Computed values

When the fourth transition state in the aqueous cleavage of the Si-Si bond of Si(OSiH3)2(SiH3)-SiH3 (a cluster model of silicon under its native oxide) by F⁻ (3 further explicit waters, etchant at 1 mol/L, associative path; at this point: H transfer) is calculated with B3LYP-D4/C-PCM, the distance between the central Si and the leaving Si is 4.118 Å and the imaginary frequency (absolute value) is 762 cm-1.

When the first intermediate of the wet-etch step in which aqueous OH⁻ breaks the Si-Si bond of SiH(SiH3)2-SiH3 (cluster model of silicon) (1 further explicit water, etchant at 1 mol/L, associative path; at this point: adduct) is calculated with B3LYP-D4/C-PCM, the distance between the central Si and the leaving Si is 2.333 Å, the d(Si–O) of the new bond is 1.781 Å and the angle of the new bond relative to the bond to the leaving group is 103 deg.